We ran r²SCAN+rVV10 on the reaction Si-O + HF → Si-F + H-O of one molecule with one Si-O bond in ordinary-density a-SiO2 constructed with a bond-switching algorithm (at one 1.62 Å bond picked for a low transition state, with the attacked Si bonded to 4 O, and the leaving O to 2 Si at an angle of 122° to the bond) (remark: the glass is a bond-switching model) and found that its zero-point correction to the energy of the molecule beside the bond before it reacts (relative to the free gas and the empty glass) is 0.07 eV. When the reaction Si-CH3 + H2 → Si-H + CH4 of one molecule with one Si-CH3 bond in Si27C18O45H54 model of porous organosilicate glass (SiCOH) with two methyls for every three silicon atoms (at one 1.83 Å bond picked as typical, with the attacked Si bonded to 3 O and 1 C, and the leaving C to 3 H and 1 Si at angles of 110°, 110° and 112° to the bond) is calculated with r²SCAN+rVV10 (remark: the glass is a bond-switching model), the zero-point correction to the energy of the molecule beside the bond before it reacts (relative to the free gas and the empty glass) is 0.03 eV and the zero-point correction to the reaction energy (from the free gas and the empty glass, with the by-product removed to the gas) is 0.19 eV. When the reaction Si-H + NH3 → Si-NH2 + H2 of one molecule with one Si-H bond in a-SiCN:H with 39 at.% H (modeled as Si36N22C28H54) (at one 1.49 Å bond picked for a low product, with the attacked Si bonded to 1 H, 2 N and 1 C, and the leaving H to 1 Si) is calculated with r²SCAN+rVV10 (remark: the glass is a bond-switching model), the zero-point correction to the energy of the molecule beside the bond before it reacts (relative to the free gas and the empty glass) is 0.09 eV and the zero-point correction to the reaction energy (from the free gas and the empty glass, with the by-product removed to the gas) is -0.18 eV. We ran r²SCAN+rVV10 on the reaction Si-O + HCl → Si-Cl + H-O of one molecule with one Si-O bond in organosilicate glass (SiCOH) with 25% of its bridges as Si-CH2-Si (Si32C16O48H32 model) (at one 1.62 Å bond picked as typical, with the attacked Si bonded to 3 O and 1 C, and the leaving O to 2 Si at an angle of 142° to the bond) (remark: the glass is a bond-switching model) and found that its zero-point correction to the energy of the molecule beside the bond before it reacts (relative to the free gas and the empty glass) is 0.06 eV.